Simulation summary

Q: What does DFT (r2SCAN) give for PdRuHf2Sb2 in I-42d?
A: The average electron effective mass is 0.83 m0.

Task: estimate the r²SCAN+U result for K2FeF6 in C2/m.
Answer: average electron effective mass 6.30 m0

Task: estimate the DFT (r2SCAN) result for Au4Cs5I in P4/mmm.
Answer: average electron effective mass 0.39 m0

Q: What does r²SCAN+U give for MoTaMg2O6 in P2_1/m?
A: The average electron effective mass is 1.40 m0.

Q: What does DFT (r2SCAN) give for CsZnGaF6 in Imma?
A: The average electron effective mass is 0.49 m0.

Q: What does DFT (r2SCAN) give for CeBaK2O4 in P2/m?
A: The average electron effective mass is 35.00 m0.

Q: What does r²SCAN+U give for NiPbNa2F8 in Cmmm?
A: The average electron effective mass is 1.20 m0.

Task: estimate the DFT (r2SCAN) result for CuFe2InSe4 in I-42m.
Answer: average electron effective mass 0.80 m0

Task: estimate the r²SCAN+rVV10 result for Tl3Na2KCl6 in C2/m.
Answer: average electron effective mass 0.94 m0

Q: What does r²SCAN+rVV10 give for Ba4Se3S in R-3m?
A: The average electron effective mass is 0.43 m0.

Q: What does r²SCAN+rVV10 give for ReNa2Cl6 in R-3?
A: The average electron effective mass is 6.20 m0.

Q: What does r²SCAN+U give for CeMoO4Cl in P21/c?
A: The average electron effective mass is 4.10 m0.

Q: What does DFT (r2SCAN) give for MoIn2Ba3O9 in Immm?
A: The average electron effective mass is 3.00 m0.

Task: estimate the DFT (r2SCAN) result for Ca2MgC3O9 in P31c.
Answer: average electron effective mass 2.40 m0

Q: What does r²SCAN+U give for NiZnAgF6 in C2/c?
A: The average electron effective mass is 2.60 m0.

Task: estimate the r²SCAN+U+rVV10 result for CsMnFeCl6 in P312.
Answer: average electron effective mass 31.00 m0

Q: What does HSE06 with spin–orbit coupling give for InN?
A: The average electron effective mass is 0.07 m0.
When it is measured, the electron mass is 0.07 m_e (wurtzite, at band edge).

Task: estimate the DFT (r2SCAN) result for TaBa2N3 in C2/c.
Answer: average electron effective mass 0.91 m0

Q: What does DFT (r2SCAN) give for SnUNa2S4 in P2/m?
A: The average electron effective mass is 8.70 m0.

Q: What does DFT (r2SCAN) give for YLi4SbO6 in C2?
A: The average electron effective mass is 0.54 m0.

Q: What does r²SCAN+rVV10 give for K3NdAs2S8 in C2/c?
A: The average electron effective mass is 0.98 m0.

Task: estimate the r²SCAN+rVV10 result for C6H9N3S3 in P6_3/m.
Answer: average electron effective mass 2.10 m0

Task: estimate the r²SCAN+rVV10 result for C10H10F2N6O6 in P21/c.
Answer: average electron effective mass 7.30 m0

Q: What does r²SCAN+rVV10 give for MnNa6Te4 in P6_3mc?
A: The average electron effective mass is 0.39 m0.

Task: estimate the r²SCAN+U result for CrAlFeO4 in C2/c.
Answer: average electron effective mass 1.10 m0

Q: What does DFT (r2SCAN) give for LiBiO3 in Pccn?
A: The average electron effective mass is 0.32 m0.

Q: What does r²SCAN+rVV10 give for RbCuUSe3 in Cmcm?
A: The average electron effective mass is 3.00 m0.

Task: estimate the DFT (r2SCAN) result for ReY3O7 in C222_1.
Answer: average electron effective mass 4.00 m0

Task: estimate the DFT (r2SCAN) result for VMg2SbO6 in R3.
Answer: average electron effective mass 9.40 m0

Task: estimate the r²SCAN+rVV10 result for NpAc2Rb3S6 in C2/m.
Answer: average electron effective mass 0.63 m0

Task: estimate the r²SCAN+rVV10 result for ordered BaTe0.5S0.5 in R3m.
Answer: average electron effective mass 0.56 m0

Task: estimate the DFT (r2SCAN) result for BeCdSe2 in P-4m2.
Answer: average electron effective mass 0.18 m0